formula & space group & case & method & remark & result \\
\hline
Ti$_{3}$Mo$_{3}$Ge$_{2}$Si & P31m, #157 & neutral vacancy on the molybdenum sublattice, 27 atoms per supercell & OFR2 & - & density of states within about 0.4 eV of the Fermi level 0.715 states/eV per atom \\
Sc-Co-Sn compound ScCo$_{2}$Sn & P4/mmm, #123 & - & r2SCAN+rVV10 & - & theoretical band gap 0.00 eV \\
Ga2Sn2Bi & I4/mmm & - & PET-OMat-S (machine-learned potential) & without LO-TO splitting & highest zone-center phonon frequency 138 cm⁻¹ \\
In$_{8}$P$_{5}$As$_{3}$ & P3m1, #156 & neutral vacancy on the arsenic sublattice (site 2 of 3), vs. pure elements, 48 atoms/cell & PBEsol & doubtful & formation energy 2.15 eV \\
Rb$_{2}$ThCl$_{2}$I$_{4}$ & C2/m, #12 & neutral vacancy on the thorium sublattice, 36 atoms per supercell & HSE06 & - & mean outward shift of the defect site's first shell of neighbours -2.544 Å; largest shift of a host atom 3.270 Å \\
Ba-Sr-Ca compound Ba$_{6}$Sr$_{8}$Ca & R$\bar{3}$, #148 & (0001)-oriented surface, 8.5 Å thick film & PET-OMAD-S (machine-learned potential) & - & surface energy 0.29 J/m² \\
yttrium palladium boride (Y$_{2}$Pd$_{6}$B) & R$\bar{3}$m, #166 & (0001)-oriented surface, 13.9 Å thick film & HSE12s & - & theoretical band gap 0.00 eV \\
Ta$_{2}$NbSiC$_{4}$ & P3m1, #156 & phosphorus on the carbon site (next to 1 Nb and 3 Ta), sublattice concentration 1/16 & PET-MAD-S 1.6 (machine-learned potential) & - & substitution energy 1.20 eV \\
In$_{3}$Al$_{3}$P$_{5}$Sb & P3m1, #156 & germanium on the aluminum site (site 2 of 3), sublattice concentration 1/12 & r2SCAN & - & substitution energy 1.86 eV \\
Pb$_{2}$SnSe$_{2}$Te & P3m1, #156 & neutral selenium antisite on the tellurium site, vs. pure elements, 24 atoms/cell & SevenNet-0 (machine-learned potential) & - & formation energy -0.20 eV \\
Ta-Ni-Al compound Ta$_{4}$NiAl & P4/mcc, #124 & neutral interstitial helium, vs. pure elements, 24 atoms/cell & r2SCAN & - & formation energy 3.58 eV \\
Ti-Nb-Ni compound TiNbNi$_{2}$ & Imma, #74 & - & HSE06 & - & theoretical band gap 0.00 eV \\